r²SCAN+rVV10 predicts that monoclinic CdCuSi3As5 in P2_1 has a calculated direct band gap of 0.61 eV.
r²SCAN gives triclinic ScAsF8 in P-1 an average volume per atom of 14 Å³ per atom.
PBEsol+DMFT at 600 K with a fixed double counting, paramagnetic gives orthorhombic Pd6NiSe4 in P2_12_12 (double counting: fixed, bands: pbesol, kelvin: 600) an energy gap from paramagnetic DMFT of 0.0 eV, a m*/m_DFT from DMFT of 1.28, a γ_DMFT per f.u. of 15.3 mJ/(mol K²), a largest long-lived local moment of the paramagnet along a single axis from dynamical mean-field theory of 0.24 μB and a highest DMFT-calculated instantaneous local moment along the quantization axis of 1.03 μB.
r²SCAN gives rhombohedral NbKTe2 in R-3m a crystallographic density D_x of 5.22 g cm⁻³, an energy above the convex hull of competing phases of 136 meV per atom, a cohesive energy per atom of 3.67 eV atom⁻¹ and an electronic DOS g(E_F) of 0.38 per eV per atom.
r²SCAN+U gives Fe2W2O9 in Cmc21 an E_f of -1.9 eV atom⁻¹.
r²SCAN+rVV10 predicts that BiAl3O6 in Cmc21 has a calculated direct band gap of 3.09 eV.
r²SCAN gives trigonal Fe6TaZr2 in P-3m1 a volume magnetization μ_0M of 1.02 T, a magnitude of the spin polarization at the Fermi level of 19 % and an energy change from FM to the most stable non-FM ordering of 72 meV per magnetic atom.
r²SCAN gives a (1 3 1)-oriented orthorhombic BiTlKF6 surface in Cmmm a γ_surf of 0.2 J m⁻².
r²SCAN+U gives orthorhombic CuLuO3 in Pnma a bulk elastic modulus of 196 GPa.
r²SCAN+rVV10 predicts that a (0 1 0)-oriented monoclinic Al2MgSe4 surface in Pm has a γ_surf of 0.7 J m⁻².
r²SCAN gives orthorhombic ScMgSbO5 in Cmc2_1 a crystallographic density D_x of 4.42 g cm⁻³, an energy above the convex hull of competing phases of 37 meV per atom and a cohesive energy per atom of 5.46 eV atom⁻¹.
r²SCAN+rVV10 gives tetragonal SnSF2 in I-4m2 a crystallographic density D_x of 4.27 g cm⁻³, an energy above the convex hull of competing phases of 136 meV per atom and a cohesive energy per atom of 3.84 eV atom⁻¹.
r²SCAN gives BaY2TiO6 in Pnma a crystallographic density D_x of 5.11 g cm⁻³, an energy above the convex hull of competing phases of 81 meV per atom and a cohesive energy per atom of 6.76 eV atom⁻¹.
HSE gives orthorhombic TlRbI2Br2 in Pnma an E_f of -0.9 eV atom⁻¹.
r²SCAN gives Ba2SnF8 in C2/m a crystallographic density D_x of 4.48 g cm⁻³, an energy above the convex hull of competing phases of 35 meV per atom and a cohesive energy per atom of 4.86 eV atom⁻¹.
an optimally tuned hybrid (PBE-based, with a spin-orbit correction) predicts that rhombohedral Al4Rb4Si19 in R3c has a calculated direct–fundamental bandgap difference (optimally tuned hybrid functional) of 0.08 eV.